[PBEsol] ordered Si2.5Ge0.5C2 (space group Cm), neutral silicon vacancy defect (site 3 of 5), 30-atom cell, from the pure elements: formation energy = 5.0 eV
[PBEsol] SnSi2Ge3 (space group P3m1), neutral Li interstitial, 24-atom cell, from the pure elements (remark: doubtful): formation energy = 0.0 eV